compound	theory	remark	result
copper(I) bromide (100) [F-43m]/magnesium germanium phosphide (001) [I-42d]	r²SCAN+rVV10 with dielectric-dependent hybrid r²SCAN band edges	this method missed its lab check	Ev(CuBr) - Ev(MgGeP₂) 0.45 eV; Ec(CuBr) - Ec(MgGeP₂) 0.86 eV
largely disordered RuSc on amorphous ZrO2 with 2 O/nm² between them	DFT-r2SCAN	a learned potential made the glass	work function of the separated electrode 3.424 eV; unrelaxed work of separation 4.970 J/m²